Calculated properties

Q: What does PET-OMat-S (machine-learned potential) give for BaSnPCl [R3m, rhombohedral]?
A: The volume is 34.1 Å³/atom.

Q: What does DFT-HSE06 give for NiHgF3 [Pm-3m]?
A: The net magnetic moment is 0.54 μB/atom.